Simulation summary

intermetallic V$_{2}$RuFe [No. 123], +0.8% equibiaxial strain in (100) by RPBE → net spin moment 0.3 μB/atom
hexagonal ErSi$_{2}$, -3% biaxial strain in (0001), no Poisson relaxation by DFT (r2SCAN) → net spin moment 0.9 μB/atom
lanthanum molybdenum iron silicide La$_{2}$MoFeSi$_{2}$ [No. 115] by DFT (PBE) → net spin moment 0.4 μB/atom
ScTiBiAlO$_{6}$ [No. 146] by DFT (LDA) → net spin moment 0.0 μB/atom